compound & symmetry & system & method & result \\
\hline
antiperovskite Sr$_3$GeO & #62 & - & r2SCAN+rVV10 & formation energy -1.64 eV per atom \\
Fe$_2$Al$_3$Si & #227 & - & DFT-r2SCAN & formation energy -0.26 eV per atom \\
Fe$_5$Al$_6$ & #139 & - & DFT-r2SCAN & mean surface energy of the equilibrium shape 1.75 J/m²; flatness of the equilibrium shape 1.166; elongation of the equilibrium shape 1 \\
Gd$_3$SnO & #221 & - & DFT-r2SCAN & density 8.90 g/cm³; energy above competing phases 104 meV/atom; cohesive energy 5.22 eV/atom; states at Fermi level 0.62 per eV per atom \\
luzonite-type In$_3$GaAs$_4$ & #215 & nickel in an interstitial position & the study of a defect (r2SCAN+rVV10, against HSE06's band edges) & defect's formation energy in mid-gap, under the growth that favours it 1.63 eV; interstitial's formation energy in mid-gap, from its element 1.32 eV \\
Nb$_2$Co$_{12}$P$_7$ & #174 & - & DFT-r2SCAN & energy of the cheapest swap of two unlike atoms 1.71 eV \\
Ag$_{17}$In$_9$ & #8 & compare: mixture & DFT (LDA) & volume in LDA 17.77 Å³ per atom; formation energy in LDA -0.073 eV per atom \\
PbLaO$_2$Cl & #107 & - & r2SCAN+rVV10 & formation energy -2.62 eV per atom \\
Th2Zn17-type Y$_2$Fe$_{17}$(10-11) surface & - & - & DFT-r2SCAN & adsorption energy of whole N2 in r2SCAN -1.21 eV \\
La$_4$Ti$_3$O$_{12}$ & #148 & silver in an interstitial position & r2SCAN, against HSE06's band edges & defect's donor level, below the conduction-band bottom 0.95 eV; defect's deepest level, from the nearer band edge 1.20 eV \\
Ru$_2$B$_3$(10-10) surface & #194 & slab: large & the study of adsorption in HSE06+D4 (starting from r2SCAN's structures) & adsorption energy of H2O by HSE06+D4 -0.84 eV; adsorption energy of NH3 by HSE06+D4 -1.71 eV; adsorption energy of H2O less that of NH3 by HSE06+D4 0.875 eV \\
UTaC2 & R-3m & (10-14) surface & DFT-r2SCAN & adsorption energy of whole H2O in r2SCAN -0.79 eV \\